Computed values

HoNiGe (space group Pnma) | r²SCAN | elastic constant (C11) 184 GPa | elastic constant (C12) 57.4 GPa | elastic constant (C13) 73.2 GPa | elastic constant (C22) 223 GPa | elastic constant (C23) 103 GPa | elastic constant (C33) 188 GPa
C$_{16}$H$_{30}$Al$_{2}$N$_{2}$O$_{2}$ (space group P-1) | r2SCAN+rVV10 | elastic constant (C45) 0.9 GPa | elastic constant (C46) 0.4 GPa | elastic constant (C56) 3.1 GPa
Ti$_{2}$CoRhAs$_{2}$ (space group Pm) | r²SCAN | elastic constant (C46) 12.0 GPa
Ti$_{2}$S$_{3}$ (space group Cc) | r²SCAN | elastic constant (C11) 160 GPa | elastic constant (C12) 35.1 GPa | elastic constant (C13) 47.8 GPa | elastic constant (C22) 161 GPa | elastic constant (C23) 47.6 GPa | elastic constant (C33) 148 GPa
Rb2KAlAs2 (space group Ibam) | r2SCAN+rVV10 | elastic constant (C11) 27.1 GPa | elastic constant (C12) 11.8 GPa | elastic constant (C13) 7.6 GPa | elastic constant (C22) 36.8 GPa | elastic constant (C23) 14.5 GPa | elastic constant (C33) 50.5 GPa
AgMg(CO3)2 (space group P-1) | r²SCAN | elastic constant (C11) 249 GPa | elastic constant (C12) 74.2 GPa | elastic constant (C13) 71.4 GPa | elastic constant (C22) 162 GPa | elastic constant (C23) 55.5 GPa | elastic constant (C33) 108 GPa
C14 ErMg$_{2}$ | r²SCAN | elastic constant (C11) 84.2 GPa | elastic constant (C12) 32.1 GPa | elastic constant (C13) 22.8 GPa | elastic constant (C33) 93.3 GPa | elastic constant (C44) 23.4 GPa
BaCaMg2Sn2 (space group P-3m1) | r²SCAN | elastic constant (C11) 87.9 GPa | elastic constant (C12) 22.8 GPa | elastic constant (C13) 18.4 GPa | elastic constant (C33) 52.2 GPa | elastic constant (C44) 28.8 GPa | elastic constant (C14) 6.5 GPa